Calculated properties

* SiO on the (211) surface of rhodium: rev-vdW-DF2 shortest adsorbate-to-substrate O–Rh bond distance 2.15 angstrom, shortest adsorbate-to-substrate Si–Rh bond distance 2.42 angstrom, intra-adsorbate O–Si bond length 1.62 angstrom